| Compound | Space group | Method | Result |
|---|---|---|---|
| LaBi2O4I | P4/mmm | DFT (r2SCAN) | modulus of the bismuth nuclear quadrupole coupling e²Qq/h 161 MHz; highest pure quadrupole resonance frequency of bismuth 26.8 MHz; oxygen electric field gradient (Vzz) 7.92 ×10²¹ V/m²; EFG asymmetry parameter η at the O site 0.78; modulus of the oxygen nuclear quadrupole coupling e²Qq/h 4.90 MHz; highest pure quadrupole resonance frequency of oxygen 1.34 MHz |
| K2CdPt2O6 | C2/m | DFT (r2SCAN) | potassium electric field gradient (Vzz) -4.04 ×10²¹ V/m²; EFG asymmetry parameter η at the K site 0.12; modulus of the potassium nuclear quadrupole coupling e²Qq/h 5.89 MHz; highest pure quadrupole resonance frequency of potassium 2.95 MHz; cadmium electric field gradient (Vzz) 10.3 ×10²¹ V/m²; EFG asymmetry parameter η at the Cd site 0.05 |